Simulation summary

Q: What does LAK on r2SCAN geometries give for an In atom (bonded to 5 O; 3.93 Å from the defect) at an O vacancy with one H 3.2 Å away (charge -1; as H on metal; the missing O was bonded to 3 In and 1 Ga; the metals nearest to the vacant site are Zn at 1.4 Å, In at 1.8 Å, In at 2.3 Å, Ga at 3.0 Å and Ga at 3.5 Å) in low-density a-InGaZnO4 (ρ = 5.53 g/cm³) (remark: such values missed their lab check, which had only other elements; a learned potential made the glass; metals trap two of the electrons, and in HSE06 such forms are almost never as stable as charge +1; includes a lasting rearrangement of the glass)?
A: The ¹¹⁵In quadrupolar coupling constant C_Q is 139 MHz.

Q: What does HSE06 on r2SCAN geometries give for an In atom (bonded to 6 O; 2.64 Å from the defect) at interstitial H (charge +1; as a hydroxyl; nearest metals In at 2.5 Å, In at 2.6 Å, In at 2.7 Å, In at 2.8 Å and In at 3.0 Å) in amorphous-phase In2O3 (remark: such values missed their lab check, which had only other elements; a learned potential made the glass)?
A: The ¹¹⁵In quadrupolar coupling constant C_Q is -161 MHz.

Task: estimate the LAK on r2SCAN geometries result for an In atom (bonded to 6 O; to 5 O without the defect; 2.60 Å from the defect) at interstitial H (charge +1; as a hydroxyl; nearest metals In at 2.6 Å, In at 2.7 Å, In at 2.7 Å, Ga at 2.8 Å and In at 3.0 Å) in amorphous indium gallium zinc oxide with an atomic ratio of In:Ga:Zn = 3:2:1 (remark: such values missed their lab check, which had only other elements; a learned potential made the glass).
Answer: ¹¹⁵In quadrupolar coupling constant C_Q -261 MHz

Task: estimate the LAK on r2SCAN geometries result for an In atom (bonded to 4 O; 3.52 Å from the defect) at interstitial H (charge +1; as a hydroxyl; nearest metals Ga at 2.4 Å, Ga at 2.7 Å, Ga at 2.7 Å, Ga at 3.4 Å and In at 3.5 Å) in amorphous indium gallium zinc oxide with an atomic ratio of In:Ga:Zn = 2:3:1 (remark: such values missed their lab check, which had only other elements; a learned potential made the glass).
Answer: ¹¹⁵In quadrupolar coupling constant C_Q 188 MHz

Task: estimate the HSE06 on r2SCAN geometries result for an In atom (bonded to 6 O; to 5 O without the defect; 2.65 Å from the defect) at interstitial H (charge -1; as a hydroxyl; nearest metals In at 2.5 Å, Ga at 2.6 Å, In at 2.6 Å, In at 2.7 Å and In at 3.3 Å) in amorphous ternary oxide containing indium and gallium in a mole ratio of 2 to 1 (remark: such values missed their lab check, which had only other elements; a learned potential made the glass; metals trap two of the electrons, and in HSE06 such forms are almost never as stable as charge +1).
Answer: ¹¹⁵In quadrupolar coupling constant C_Q -176 MHz

Task: estimate the LAK on r2SCAN geometries result for an In atom (bonded to 6 O at 2.13 to 2.41 Å) in amorphous indium gallium zinc oxide with an atomic ratio of In:Ga:Zn = 2:1:3 (pristine, quenched model 6) (remark: such values missed their lab check, which had only other elements; a learned potential made the glass).
Answer: ¹¹⁵In quadrupolar coupling constant C_Q 206 MHz

Task: estimate the r²SCAN result for an In atom (bonded to 6 O; 3.69 Å from the defect) at interstitial H (charge -1; as H on metal; nearest metals Ga at 1.6 Å, In at 1.9 Å, Ga at 2.9 Å, Ga at 3.3 Å and In at 3.6 Å) in amorphous In-Ga oxide (In:Ga = 1:2) (remark: such values missed their lab check, which had only other elements; a learned potential made the glass; usually not the lowest form at this charge).
Answer: ¹¹⁵In quadrupolar coupling constant C_Q 102 MHz and EFG asymmetry parameter η 0.57

Task: estimate the LAK on r2SCAN geometries result for an In atom (bonded to 5 O at 2.07 to 2.28 Å) in amorphous In-Ga-Zn oxide (In:Ga:Zn = 5:1:6) (defect-free, quenched sample 6) (remark: such values missed their lab check, which had only other elements; a learned potential made the glass).
Answer: ¹¹⁵In quadrupolar coupling constant C_Q 280 MHz

Task: estimate the LAK on r2SCAN geometries result for an In atom (bonded to 5 O at 2.11 to 2.30 Å) in amorphous ternary oxide containing indium and zinc in a mole ratio of 2 to 1 (pristine, quenched model 4) (remark: such values missed their lab check, which had only other elements; a learned potential made the glass; the sign means little, as η is near 1).
Answer: ¹¹⁵In quadrupolar coupling constant C_Q 230 MHz

Task: estimate the LAK on r2SCAN geometries result for an In atom (bonded to 6 O at 2.15 to 2.39 Å) in amorphous In-Zn oxide (In:Zn = 5:1) (defect-free, quenched sample 3) (remark: such values missed their lab check, which had only other elements; a learned potential made the glass).
Answer: ¹¹⁵In quadrupolar coupling constant C_Q 145 MHz

Q: What does HSE06 on r2SCAN geometries give for an In atom (bonded to 6 O; 2.62 Å from the defect) at an O vacancy holding two H (charge +2; as one H on metal and a hydroxyl; the missing O was bonded to 1 In and 3 Zn; nearest metals Zn at 1.7 Å, In at 1.9 Å, Zn at 2.2 Å, Zn at 2.7 Å and In at 3.3 Å) in amorphous ternary oxide containing indium and zinc in a mole ratio of 1 to 2 (remark: such values missed their lab check, which had only other elements; a learned potential made the glass)?
A: The ¹¹⁵In quadrupolar coupling constant C_Q is -120 MHz.

Task: estimate the LAK on r2SCAN geometries result for an In atom (bonded to 6 O at 2.07 to 2.36 Å) in amorphous ternary oxide containing indium and gallium in a mole ratio of 1 to 5 (pristine, quenched model 3) (remark: such values missed their lab check, which had only other elements; a learned potential made the glass; the sign means little, as η is near 1).
Answer: ¹¹⁵In quadrupolar coupling constant C_Q -173 MHz

Task: estimate the HSE06 on r2SCAN geometries result for an In atom (bonded to 5 O; 2.63 Å from the defect) at interstitial H (charge -1; as a hydroxyl; nearest metals Zn at 2.3 Å, In at 2.6 Å, In at 2.6 Å, Zn at 2.9 Å and In at 3.0 Å) in amorphous indium gallium zinc oxide with an atomic ratio of In:Ga:Zn = 4:1:1 (remark: such values missed their lab check, which had only other elements; a learned potential made the glass; it may ionize in a larger cell; metals trap two of the electrons, and in HSE06 such forms are almost never as stable as charge +1).
Answer: ¹¹⁵In quadrupolar coupling constant C_Q 360 MHz

Task: estimate the LAK on r2SCAN geometries result for an In atom (bonded to 5 O; to 4 O without the defect; 2.52 Å from the defect) at interstitial H (charge -1; as a hydroxyl; nearest metals Zn at 2.4 Å, In at 2.5 Å, Zn at 2.7 Å, In at 2.9 Å and In at 3.0 Å) in amorphous indium gallium zinc oxide with an atomic ratio of In:Ga:Zn = 2:1:2 (remark: such values missed their lab check, which had only other elements; a learned potential made the glass; it may ionize in a larger cell; metals trap two of the electrons, and in HSE06 such forms are almost never as stable as charge +1).
Answer: ¹¹⁵In quadrupolar coupling constant C_Q -143 MHz

Q: What does HSE06 on r2SCAN geometries give for an In atom (bonded to 5 O; 2.77 Å from the defect) at an O vacancy (charge +2; the missing O was bonded to 4 In; nearest metals In at 2.3 Å, In at 2.5 Å, In at 2.7 Å, In at 2.8 Å and Zn at 3.1 Å) in amorphous In-Zn oxide (In:Zn = 1:1) (remark: such values missed their lab check, which had only other elements; a learned potential made the glass; includes a lasting rearrangement of the glass)?
A: The ¹¹⁵In quadrupolar coupling constant C_Q is 275 MHz.

Task: estimate the HSE06 on r2SCAN geometries result for an In atom (bonded to 6 O; to 5 O without the defect; 3.16 Å from the defect) at an O vacancy holding one H (charge -1; as H on metal; the missing O was bonded to 2 In and 2 Zn; nearest metals In at 1.6 Å, In at 2.0 Å, Zn at 2.1 Å, Zn at 3.2 Å and Zn at 3.5 Å) in amorphous indium gallium zinc oxide with an atomic ratio of In:Ga:Zn = 5:1:3 (remark: such values missed their lab check, which had only other elements; a learned potential made the glass; metals trap two of the electrons, and in HSE06 such forms are almost never as stable as charge +1; the sign means little, as η is near 1).
Answer: ¹¹⁵In quadrupolar coupling constant C_Q -343 MHz

Task: estimate the LAK on r2SCAN geometries result for an In atom (bonded to 5 O; to 6 O without the defect; 2.59 Å from the defect) at an O vacancy (charge +2; the missing O was bonded to 4 In; nearest metals In at 2.3 Å, In at 2.4 Å, In at 2.5 Å, In at 2.6 Å and Ga at 3.5 Å) in amorphous indium gallium zinc oxide with an atomic ratio of In:Ga:Zn = 3:1:2 (remark: such values missed their lab check, which had only other elements; a learned potential made the glass).
Answer: ¹¹⁵In quadrupolar coupling constant C_Q 213 MHz

Task: estimate the r2SCAN with semicore states result for an In atom (bonded to 6 O at 2.12 to 2.32 Å) in amorphous ternary oxide containing indium and gallium in a mole ratio of 1 to 1 (pristine, quenched model 8) (remark: such values missed their lab check, which had only other elements; a learned potential made the glass).
Answer: ¹¹⁵In quadrupolar coupling constant C_Q 207 MHz

Q: What does HSE06 on r2SCAN geometries give for an In atom (neighbours O at 2.06, 2.13, 2.13, 2.14 and 2.23 Å; nearest metal In at 3.14 Å; 2.22 Å from the defect) at an O vacancy (charge +2; the missing O was bonded to 2 In and 1 Ga; nearest metals Ga at 2.1 Å, In at 2.2 Å, In at 2.3 Å, In at 3.1 Å and Zn at 3.4 Å) in amorphous In-Ga-Zn oxide (In:Ga:Zn = 3:1:1) (remark: such values missed their lab check, which had only other elements; a learned potential made the glass)?
A: The ¹¹⁵In quadrupolar coupling constant C_Q is 313 MHz and the EFG asymmetry parameter η is 0.74.

Q: What does r²SCAN give for an In atom (bonded to 4 O and 1 H; to 4 O without the defect; 2.21 Å from the defect) at interstitial H (charge -1; as H on metal; nearest metals Ga at 1.6 Å, In at 2.2 Å, Zn at 2.6 Å, Zn at 2.7 Å and Ga at 3.6 Å) in amorphous indium gallium zinc oxide with an atomic ratio of In:Ga:Zn = 1:1:2 (remark: such values missed their lab check, which had only other elements; a learned potential made the glass; usually not the lowest form at this charge; includes a lasting rearrangement of the glass)?
A: The ¹¹⁵In quadrupolar coupling constant C_Q is 242 MHz and the EFG asymmetry parameter η is 0.88.

Task: estimate the r2SCAN with semicore states result for an In atom (bonded to 6 O at 2.06 to 2.48 Å) in amorphous indium gallium zinc oxide with an atomic ratio of In:Ga:Zn = 10:1:1 (pristine, quenched model 6) (remark: such values missed their lab check, which had only other elements; a learned potential made the glass).
Answer: ¹¹⁵In quadrupolar coupling constant C_Q 354 MHz